Ra2PuAmO6 (#225); r2SCAN shifted to the HSE06 gap; efficiency of an ideal solar cell 0.5 μm thick by direct absorption: 27.0 %